Computed values

compound, space group, method, result
RbLiZnPo2, I-4m2, r2SCAN + spin-orbit coupling, valence-band spin splitting 3 meV; spin-splitting coefficient α_VB 0.19 eV Å; spin-orbit-induced spin splitting in the conduction band 3 meV; spin-splitting coefficient α for conduction electrons 0.42 eV Å
Mg4SiTe6, Cc, r2SCAN + spin-orbit coupling, valence-band spin splitting 5 meV; spin-splitting coefficient α_VB 0.14 eV Å; spin-orbit-induced spin splitting in the conduction band 0.00 meV; spin-splitting coefficient α for conduction electrons 0.08 eV Å
SnClF3, R-3, r2SCAN + spin-orbit coupling, valence-band spin splitting 0.00 meV; spin-splitting coefficient α_VB 0.00 eV Å; spin-orbit-induced spin splitting in the conduction band 0.00 meV; spin-splitting coefficient α for conduction electrons 0.00 eV Å
Ba2MgBiSb, Cmc2_1, r2SCAN + spin-orbit coupling, valence-band spin splitting 0.00 meV; spin-splitting coefficient α_VB 0.13 eV Å; spin-orbit-induced spin splitting in the conduction band 0.00 meV; spin-splitting coefficient α for conduction electrons 0.19 eV Å
K4AuI3, Cmmm, r2SCAN + spin-orbit coupling, valence-band spin splitting 0.00 meV; spin-splitting coefficient α_VB 0.00 eV Å; spin-orbit-induced spin splitting in the conduction band 0.00 meV; spin-splitting coefficient α for conduction electrons 0.00 eV Å
Cs4K3NaCl8, R-3m, r2SCAN + spin-orbit coupling, valence-band spin splitting 0.00 meV; spin-splitting coefficient α_VB 0.00 eV Å; spin-orbit-induced spin splitting in the conduction band 0.00 meV; spin-splitting coefficient α for conduction electrons 0.00 eV Å
Fr3RbTe2, P-4m2, r2SCAN + spin-orbit coupling, valence-band spin splitting 3 meV; spin-splitting coefficient α_VB 0.06 eV Å; spin-orbit-induced spin splitting in the conduction band 0.00 meV
RbNaGeO3, Pna21, r2SCAN + spin-orbit coupling, valence-band spin splitting 0.00 meV; spin-orbit-induced spin splitting in the conduction band 0.00 meV
ABW-type LiZnAsO4·H2O, -, r2SCAN + spin-orbit coupling, valence-band spin splitting 7 meV; spin-splitting coefficient α_VB 0.11 eV Å; spin-orbit-induced spin splitting in the conduction band 0.00 meV
BaTiPdAs2, I-4m2, r2SCAN + spin-orbit coupling, valence-band spin splitting 0.00 meV; spin-splitting coefficient α_VB 0.09 eV Å; spin-orbit-induced spin splitting in the conduction band 21 meV
Zn2SiF8, C2/m, r2SCAN + spin-orbit coupling, valence-band spin splitting 0.00 meV; spin-splitting coefficient α_VB 0.00 eV Å; spin-orbit-induced spin splitting in the conduction band 0.00 meV; spin-splitting coefficient α for conduction electrons 0.00 eV Å
Na2HPO4·H2O, P-1, r2SCAN + spin-orbit coupling, valence-band spin splitting 0.00 meV; spin-splitting coefficient α_VB 0.00 eV Å; spin-orbit-induced spin splitting in the conduction band 0.00 meV; spin-splitting coefficient α for conduction electrons 0.00 eV Å